NbMo2GeSi5 (Cm); DFT (PBEsol); formation enthalpy: -0.52 eV per atom
K2NaNb3S9 (P3m1); rSCAN (remark: doubtful: it includes the strain energy of another functional's geometry); formation enthalpy: -1.08 eV per atom
In3Ga2AlP6 (P3m1), (0001) in-plane biaxial strain of +2.4%; PET-MAD-S 1.6+D3(BJ) (machine-learned potential); average volume per atom: 23.5 Å³/atom
Sn6MgZnO8, free-standing 2D crystal, +1% in-plane biaxial strain; HSE06 hybrid DFT (remark: doubtful); ionisation energy: 5.41 eV